Simulation summary

Formula; Symmetry; Case; Method; Remark; Result
GeSe (amorphous); -; one N2 molecule, at one cell's lowest site, centred 3.33 Å from the nearest atom of the undisturbed glass, closest contact N to Ge 3.27 Å; r2SCAN on r2SCAN+rVV10 geometries; "not checked against measurements; a learned potential made the glass"; solution energy E_sol (gas-phase reference, negative = bound) -0.01 eV
titanium monosilicide (TiSi); Pnma, No. 62; titanium-site cobalt; DFT (r2SCAN); not checked against measurements; solution energy of Co relative to bulk Co and bulk Ti 2.66 eV
one additional W atom in an amorphous SiOₓ network with x = 1.5; -; charge +2, Fermi level at mid-gap, mean over cells' lowest sites; DD-PBE0 on r2SCAN geometries; "not checked against measurements; the glass is a bond-switching model; the glass settled further in some cells"; solution energy relative to an isolated W atom -0.39 eV
Ta5N6; P63/mcm, No. 193; oxygen in an interstitial position, most stable site, O taken from H2O with release of H2; r2SCAN+rVV10 on rescaled r2SCAN geometries; "not checked against measurements; the real crystal is probably full of vacancies, unlike this ideal one"; "solution energy without ZPE correction 3.08 eV; solution energy including r2SCAN zero-point energy 2.88 eV"
added Ir atom in a-Ta2O5; -; charge +1, Fermi level at mid-gap, mean over cells' lowest sites; r2SCAN+rVV10 on r2SCAN geometries; "not checked against measurements; a learned potential made the glass"; "E_sol (ref. bulk Ir) 2.24 eV; solution energy relative to an isolated Ir atom -5.33 eV"
an extra Rh atom in amorphous HfAl2O5; -; charge +1, Fermi level at mid-gap, mean over cells' lowest sites; HSE06 on r2SCAN geometries; "not checked against measurements; a learned potential made the glass; the glass settled further in some cells"; solution energy relative to an isolated Rh atom -2.80 eV
TiSi2; Cmcm; N trapped at a vacancy of Si, the lowest of the inequivalent Si sites, N next to 3 Si and 2 Ti, including the vacancy's formation, N taken from N2 gas, removed Si referred to the pure element; RPBE on rescaled r2SCAN geometries; not checked against measurements; "solution energy without ZPE correction 1.63 eV; solution energy including r2SCAN zero-point energy 1.67 eV"
molybdenum monocarbide (MoC); P-6m2, No. 187; molybdenum-site chromium; PBEsol on r2SCAN geometries; not checked against measurements; solution energy of Cr relative to bulk Cr and bulk Mo 0.67 eV
added Mo atom in a-Hf2Si2O5N2; -; charge +4, Fermi level at mid-gap, mean over cells' lowest sites; r2SCAN+rVV10 on r2SCAN geometries; "not checked against measurements; a learned potential made the glass"; "E_sol (ref. bulk Mo) 3.31 eV; solution energy relative to an isolated Mo atom -2.68 eV"
a-SiO2 with one OH per six Si and one extra Rh atom; -; charge -1, Fermi level at mid-gap, mean over cells' lowest sites; r2SCAN+rVV10 on r2SCAN geometries; "not checked against measurements; the glass is a bond-switching model; the glass settled further in some cells"; "E_sol (ref. bulk Rh) 4.63 eV; solution energy relative to an isolated Rh atom -1.15 eV"
hafnium diboride (HfB2); P6/mmm, No. 191; hafnium-site lanthanum, rich limits set by the pure elements or spontaneous vacancies, ignoring other compounds; optB86b-vdW on r2SCAN geometries; "not checked against measurements; may not be converged with the cell's size"; "solution energy of La under Hf-rich conditions, relative to bulk La 4.41 eV; solution energy of La under B-rich conditions, relative to bulk La 1.29 eV"
TaN; P-62m; Hf on Ta's site, the lowest of the inequivalent sites, rich limits set by the pure elements or spontaneous vacancies, ignoring other compounds; optB86b-vdW on r2SCAN geometries; "not checked against measurements; may not be converged with the cell's size"; "solution energy of Hf under Ta-rich conditions, relative to bulk Hf -1.43 eV; solution energy of Hf under N-rich conditions, relative to bulk Hf -4.11 eV"
trimolybdenum silicide (Mo3Si); Pm-3n, No. 223; zinc in an interstitial position; PBEsol on r2SCAN geometries; not checked against measurements; dissolution energy of Zn, referenced to bulk Zn 5.99 eV
Ti2AlC; P63/mmc, No. 194; beryllium in an interstitial position; optB86b-vdW on r2SCAN geometries; not checked against measurements; dissolution energy of Be, referenced to bulk Be 0.32 eV
tantalum disilicide (TaSi2); P6222, No. 180; silicon-site bismuth, rich limits set by the pure elements or spontaneous vacancies, ignoring other compounds; optB86b-vdW on r2SCAN geometries; not checked against measurements; "solution energy of Bi under Ta-rich conditions, relative to bulk Bi 2.60 eV; solution energy of Bi under Si-rich conditions, relative to bulk Bi 3.28 eV"
NbN; P-6m2; La on Nb's site; RPBE on r2SCAN geometries; not checked against measurements; solution energy of La relative to bulk La and bulk Nb 3.72 eV